Simulation summary

Within PBE0-D3(BJ)/SMD//B3LYP-D4, the aqueous cleavage of the Si-Sb bond of SiH2(OH)-SbH2 (a cluster model of antimony-doped silicon) by HF (1 M etchant, 3 more waters treated explicitly, associative channel) (remark: this method missed its lab check) is found to have a G(reactant complex) − G(separated reactants) at 25 °C of 16.8 kJ mol⁻¹, a relative Gibbs free energy of TS1 (Si-F bond forming and 2 H transfers, 25 °C, separated reactants set to zero) of 55.5 kJ mol⁻¹, a relative Gibbs energy of intermediate 1 (adduct, 25 °C, separated reactants = 0) of 47.2 kJ mol⁻¹, a Gibbs free energy change at 25 °C from the separated reactants to the second intermediate, with the bond broken and a new group bonded to the central atom of 34.6 kJ mol⁻¹ and a Gibbs free energy of the product complex relative to the separated reactants at 25 °C of -55.8 kJ mol⁻¹.

an unsupported 8-cation-layer (011) slab cleaved from ferroelectric o-Hf0.5Zr0.5O2 (Pca21) (spontaneous polarization along c, Hf/Zr/Hf/Zr plane sequence, 2 H2O/37 Å² adsorbed on each face, 1 H⁺/37 Å² shifted from the + face to the − face) was studied in r2SCAN+rVV10 (remark: not checked against measurements), where its polar displacement at the film center normalized to the bulk value (along the bulk polar direction) equals 105 %, its modulus of the in-plane polar displacement uIP (cations relative to anions, slab centre) equals 0.205 Å and its polar shift of the cation sublattice against the anion sublattice at the slab center, toward the positive face equals 0.221 Å.

atomic O adsorbed on bare GaP(110) (coverage 0.80 per nm²) was studied in r2SCAN+rVV10 (remark: a bond of the surface opens), where its deformation energy of the surface equals 1.10 eV, its interaction energy of the deformed adsorbate and surface equals -5.84 eV, its dispersion component of the adsorption energy from the nonlocal correlation functional equals -0.08 eV, its ΔZPE_ads equals 0.08 eV and its highest harmonic wavenumber of the adsorbate equals 918 cm⁻¹.

An ordered monolayer of the thiol C12H10S (R-SH → RS* + ½ H2, R = biphenyl-4-yl) on bare (111)-oriented silver surface (packing density 4.63 molecules/nm², 2 per supercell) was studied in r2SCAN+rVV10 on rev-vdW-DF2 geometries (remark: not checked against measurements), where its work function Φ of the uncoated substrate equals 4.52 eV.

Within DFT (PBEsol), Al (Fm-3m, no. 225) (fully relaxed (110)[1-10] shear deformation) (remark: the same calculation in r2SCAN missed its lab check; in r2SCAN an instability sets in before the peak) is found to have a τ_ideal (true shear stress, first peak) of 5.30 GPa.

Within RPBE on rescaled rev-vdW-DF2 geometries, Rh(110) with one Rh atom 5.2 Å below the surface replaced by Zn (remark: the same calculation in rev-vdW-DF2 missed its lab check on pure metals) is found to have an E_f(Zn_Rh) with respect to solid Zn and Rh of -0.51 eV.

Within transition-state theory on ωB97M-V//r2SCAN+rVV10 with a CCSD(T) cluster correction, the etch step (*O)SiF3 + HF(g) + H2O(g) → *OH + H2O(g) + SiF4(g) (HF breaking the last Si-O back bond, with H2O as the proton's relay; once the site has reacted with 2 HF) on amorphous SiO2 with 4.1 OH per nm² (at a site where one Si atom starts bonded to F at 1.57, F at 1.57, F at 1.57, O at 1.59 Å, 1.45 nm² cell) (remark: r2SCAN+rVV10 missed its lab check on barriers; one patch of a glass that a learned potential made; one site of one small amorphous model; the products lie above the transition state; the surface is metastable, as it has a lower form) is found to have a log10 of the unimolecular rate constant in s⁻¹ at 25 °C, adsorbed state to transition state of 3.2, a log10 of the unimolecular rate constant in s⁻¹ at 250 °C, adsorbed state to transition state of 7.4 and a log10 of the unimolecular rate constant in s⁻¹ at 600 °C, adsorbed state to transition state of 9.6.

A Li(Ga)-v(O) pair in β-Ga2O3 (C2/m, no. 12) (most favourable atomic arrangement for each defect charge) was studied in r2SCAN meta-GGA (remark: not checked against measurements), where its relaxation volume (charge state +2, electron reservoir at the VBM) equals 4.3 Å^3 and its trace of the relaxation volume tensor for q = +2, EF at the CBM equals 18.7 Å^3.

W(CO)6 adsorbed on bare Ge(100), with buckled dimers (p(2×2)) (coverage 0.78 per nm², intact) was studied in RPBE-D3//r2SCAN+rVV10 (remark: the same calculation in r2SCAN+rVV10 missed its lab check; at best metastable, as a reacted form is lower in r2SCAN+rVV10), where its adsorbate binding energy Eb (more negative = stronger binding) equals -0.48 eV.

An O atom (bonded to 3 Ga and 1 Zn; 2.71 Å from the defect) at an O vacancy (charge +2; the missing O was bonded to 1 In, 1 Ga and 1 Zn; nearest metals Zn at 2.0 Å, In at 2.3 Å, Ga at 2.9 Å, Zn at 3.2 Å and Ga at 3.3 Å) in InGaZnO4 (amorphous, low density, 4.75 g/cm³) was studied in HSE06 on r2SCAN geometries (remark: such values missed their lab check; a learned potential made the glass), where its ¹⁷O NMR quadrupolar coupling parameter C_Q equals 1.91 MHz.

An O atom (bonded to 2 In and 2 Zn at 1.95 to 2.14 Å) in amorphous phase of In-Ga-Zn-O with 1:3:2 cation stoichiometry (quenched structure 2, no defects) was studied in HSE06 on r2SCAN geometries (remark: such values missed their lab check; a learned potential made the glass), where its ¹⁷O NMR quadrupolar coupling parameter C_Q equals -2.35 MHz.

An O atom (bonded to 3 In at 2.05 to 2.17 Å) in amorphous phase of In-Ga-Zn-O with 2:1:1 cation stoichiometry (quenched structure 2, no defects) was studied in r2SCAN meta-GGA (remark: such values missed their lab check; a learned potential made the glass), where its ¹⁷O NMR quadrupolar coupling parameter C_Q equals -2.22 MHz and its quadrupolar asymmetry equals 0.84.

Within BEEF-vdW on rev-vdW-DF2 geometries, an ordered monolayer of the thiol C6H6S (R-SH → RS* + ½ H2, R = phenyl) on pristine TiN(100) (packing density 3.74 molecules/nm², 1 per supercell) (remark: this kind of calculation missed its lab check; such changes were mostly too negative) is found to have a work-function modification Δϕ due to the coating of 1.00 eV.

A Zn atom (bonded to 4 O; to 5 O without the defect; 2.01 Å from the defect) at an O vacancy holding one H (charge -1; as H on metal; the missing O was bonded to 1 Ga and 3 Zn; nearest metals Ga at 1.7 Å, Zn at 2.0 Å, Zn at 2.7 Å, Zn at 3.1 Å and Zn at 3.2 Å) in amorphous phase of In-Ga-Zn-O with 1:3:6 cation stoichiometry was studied in r2SCAN meta-GGA (remark: such values missed their lab check; a learned potential made the glass; it may ionize in a larger cell; metals trap two of the electrons, and in HSE06 such forms are almost never as stable as charge +1; the sign means little, as η is near 1), where its C_Q (e²qQ/h) of ⁶⁷Zn equals -31.1 MHz and its quadrupolar asymmetry equals 0.93.

Within r2SCAN+rVV10, a free-standing (001) film of 6 cation layers cut from polar orthorhombic (Pca21) HfO2 (polar axis c, with 2 HCl taken up on each face per 26 Å² cell, faces named by its polarization as cut) (remark: not checked against measurements; the film left that phase as it relaxed, and what it became depends on the search) is found to have a mean bond length of Cl bound to 1 cation (at the polarization's positive face) of 2.40 Å, a mean Bader charge of Cl bound to 1 cation (at the polarization's positive face) of -0.64 e, an average bond length of 4-fold coordinated O at the positive polar surface of 2.16 Å, a ⟨q_Bader⟩ of O_4c at the positive polar surface of -1.33 e, a mean distance from OH to its 2 neighboring cations at the surface with positive polarization charge of 2.14 Å and a mean Bader charge of μ_2-OH on the face at the positive end of the polarization of -0.67 e.

Within ωB97M-V/SMD//B3LYP-D4, the third intermediate in the aqueous cleavage of the Si-N bond of Si(NH2)2(OH)-NHSiH3 (a cluster model of silicon nitride) by HF (3 further explicit waters, etchant at 1 mol/L, associative path; at this point: adduct) is found to have a Wiberg bond order (WBO) of the silicon–nitrogen bond to the leaving group of 0.76, an intrinsic atomic orbital (IAO) charge on the Si center of 1.79 e and a q_IAO(leaving N) of -1.19 e.

Within r2SCAN+rVV10, H2O2 adsorbate on 4H-SiC(0001) with a complete Si–H termination layer (molecular adsorption, coverage 1.02 nm⁻²) (remark: at best metastable, as a reacted form is lower in r2SCAN+rVV10) is found to have a shortest non-bonded adsorbate H to surface H distance of 2.02 Å, a largest Δr(O–H) upon adsorption of 0.004 Å and a largest O-O bond length change upon adsorption of -0.001 Å.

Within DFT (PBEsol), wurtzite Ga0.75Sc0.25N with Lu on 8.33% of the cation sites (stress-free, one quasi-random Ga32Sc12Lu4N48 cell) (remark: not checked against measurements) is found to have an a-axis lattice parameter of 3.317 Å and a lattice parameter c of 5.196 Å.

Within DFT (PBEsol), the polar Pca2₁ phase of HfO2 with 12.5 cat.% Y and compensating vacancies on 3.12% of O sites (zero stress, one Hf28Y4O62 SQS supercell, coherent switching path through the t-phase) (remark: not checked against measurements) is found to have an energy barrier for polarization reversal of 35.9 meV per formula unit and an energy of the switched state referenced to the as-built state, dopants staying on the same sites of 32.3 meV per formula unit.

Hexanethiol adsorbed on amorphous Si3N4 with 4.3 NH2 and 4.3 NH per nm² (1.16 nm² cell, gas at 10 Pa) was studied in transition-state theory on ωB97M-V//r2SCAN+rVV10 (remark: not checked against measurements; one patch of a glass that a learned potential made; the slab has a lower form), where its log₁₀ of the equilibrium fractional surface coverage of the undissociated molecule at 250 °C, reactions excluded equals -5.8.

Within a mean-field microkinetic model on optB88-vdW//rev-vdW-DF2 (worse than guessing on published processes), thermal ALD of MoSi2 on Si-terminated tetragonal MoSi2(112) from MoF6, then SiH3CH3 (doses: 10 Pa for 2 s then 100 Pa for 10 s, with 5 s purges) (remark: this model missed its lab check; some by-products' volatility is assumed; saturation is unsure, as dense layers rebuild the surface; self-limited growth, with solid C favoured; the amount may depend on the film's assumed reach) is found to have a net GPC (Mo, 400 °C) of 3.5 atoms/nm² and a net GPC (Si, 400 °C) of 7.0 atoms/nm².

Within LAK on r2SCAN geometries, an O atom (bonded to 1 In and 2 Zn; 3.06 Å from the defect) at interstitial H (charge -1; as H on metal; nearest metals In at 1.8 Å, Zn at 1.8 Å, In at 3.0 Å, Zn at 3.1 Å and Zn at 3.2 Å) in amorphous In-Ga-Zn oxide (In:Ga:Zn = 2:1:2) (remark: such values missed their lab check; a learned potential made the glass; usually not the lowest form at this charge) is found to have a ¹⁷O NMR quadrupolar coupling parameter C_Q of 4.09 MHz.

Ru(cyclo[CCHCHCHCH])* on Ru(10-15) was studied in r2SCAN+rVV10//rev-vdW-DF2 (remark: the same calculation in rev-vdW-DF2 missed its lab check), where its formation energy, ΔE_form, using solid Ru, CH4 gas and H2 gas as references equals 4.62 eV.

Within ωB97X-D3(BJ), gaseous RhMe2⁺ (triplet, cation of: dimethylrhodium) (remark: a ground state's spin is unsure) is found to have a centre-to-ligand Rh–C distance of 1.983 Å and a C–Rh–C interatomic angle of 105 deg.